| Crystal | Symmetry | Functional | Remark | ΔH_mix relative to LaSAt (R-3m) and LaSeAt (R-3m) [meV/atom] |
|---|---|---|---|---|
| La4SeS3At4 | #8 | r2SCAN+rVV10+SOC | doubtful: it includes the strain energy of another functional's geometry | 4.958 |